crystal & space group & theory & result \\
\hline
monoclinic BiLuO4 & C2/c & DFT-r2SCAN & electron effective mass 0.29 m_0 \\
monoclinic Ba2N2Te & C2/m & MACE-MPA-0 (machine-learned potential) & cell volume per atom 29 Å³/atom \\